Simulation summary

crystal, space group, theory, density ρ [g/cm3], energy above the convex hull of competing phases [meV per atom]
MnTaF₈, C2, r2SCAN+U+rVV10, 5.02, 75